amorphous InGaZnO4 of low density (4.75 g/cm³), O atom (bonded to 1 In, 1 Ga and 2 Zn at 1.84 to 2.21 Å), defect-free, quenched sample 7 by LAK on r²SCAN geometries (remark: such values missed their lab check; a learned potential made the glass) → ¹⁷O quadrupolar coupling constant C_Q -2.91 MHz